Calculated properties

formula; space group; system; theory; result
P2O2Te; C2/c, No. 15; -; r2SCAN+rVV10; "mass density 3.69 g/cm^3; decomposition energy (negative if stable) 174 meV per atom; atomisation energy per atom 4.10 eV per atom"
CrMn2SbS6; P-1, No. 2; -; r2SCAN+rVV10; cell volume per atom 20 Å³/atom
Ca3ScAlSb4; R3c; no spin; DFT-r2SCAN; heat of formation -1.0 eV per atom
ScZnN; P4/nmm, No. 129; -; DFT-r2SCAN; cell volume per atom 12 Å³/atom
Mo2In2O9; P-3, No. 147; -; the learned potential PET-MAD, at its own relaxed structure and not DFT's; "equilibrium volume predicted by a machine-learned interatomic potential 12.78 Å³/atom; formation energy ΔEf with structures relaxed and evaluated by a machine-learned interatomic potential -1.842 eV per atom; energy relative to competing phases from a machine-learning potential at its own optimized geometries 167 meV per atom"
NiFeY3; C2/m, No. 12; -; DFT (LDA); "elastic shear modulus 20 GPa; elastic modulus 55 GPa"
BiPo2O5F; P3m1, No. 156; (11-20) face; DFT-r2SCAN; ionisation energy 5.5 eV
Al2GaBN4; P2_1, No. 4; -; PET-MAD, harmonic, on a structure that the potential relaxed and DFT didn't; "wavenumber of the lowest-lying q = 0 optical phonon computed with an ML potential (negative for an unstable mode) 18 cm-1; ML-potential frequency of the top Gamma-point phonon excluding the LO shift 1519 cm-1; lowest phonon frequency at cell-doubling wavevectors from a machine-learning potential (negative if imaginary) 7 cm-1; wavenumber of the largest imaginary mode from a machine-learned force field (written as negative, 0 if absent) 0 cm-1; highest phonon frequency from a machine-learned interatomic potential 1519 cm-1; first moment of the normalised phonon DOS from a machine-learned potential 575 cm-1"